crystal; space group; system; theory; remark; ΔE_sub [eV]
trigonal SnNbS2Se2; #164; In dopant on a Sn site, 1 out of 4; LDA; doubtful: it includes the strain energy of another functional's geometry; 0.07
La3Ru; Pnma; Os substituting for Ru, 1 in 8; PBEsol; -; 0.37
trigonal ordered Mg0.5Cd0.5S0.75Te0.25; #156; P dopant on a Te site, 1 out of 4; SevenNet-l3i5 (machine-learned potential); -; 0.87
monoclinic ordered CdS0.6Te0.4; #8; N dopant on a S site (site 3 of 3), 1 out of 9; HSE06; doubtful: it includes the strain energy of another functional's geometry; 4.31
LaPdGa2Si; C2; In substituting for Si, 1 in 5; optB88-vdW; doubtful: it includes the strain energy of another functional's geometry; 0.38
tetragonal FeVTi2; #123; Mn dopant on a vanadium site, 1 out of 8; OFR2; doubtful: it includes the strain energy of another functional's geometry; -0.89
hexagonal CoCrGe; #194; Al dopant on a Ge site, 1 out of 12; SevenNet-l3i5 (machine-learned potential); -; -0.30
LaLuCu2O2Se2; P4mm; P substituting for Se (site 2 of 2), 1 in 8; HSE06; doubtful: it includes the strain energy of another functional's geometry; 1.65
monoclinic Ni2Pt2TiHf2As4; #6; Cu dopant on a Ni site (9-fold site), 1 out of 6; HSE06; -; 0.99
InGa4Al3Sb8; Cm; As substituting for Sb (site 2 of 8), 1 in 24; PBEsol; -; -0.45
AlB2-type TaB2; -; Ag dopant on a Ta site, 1 out of 24; r²SCAN+SOC; doubtful; 4.17
monoclinic Y2C3N6; #12; Ru dopant on an Y site, 1 out of 6; PET-OMat-S (machine-learned potential); -; 8.17
L12 Co3Ta; -; Be dopant on a Co site, 1 out of 24; HSE06; -; -0.41
orthorhombic MgHOF; #62; Cl dopant on an O site, 1 out of 8; HSE06; doubtful: it includes the strain energy of another functional's geometry; 6.95
monoclinic Cr3N2; #12; C dopant on a N site (site 2 of 3), 1 out of 18; PBEsol; -; 0.97
rhombohedral Sb4Te3; #166; Ca dopant on a Sb site (6-fold site), 1 out of 16; PET-OMat-S (machine-learned potential); -; -2.88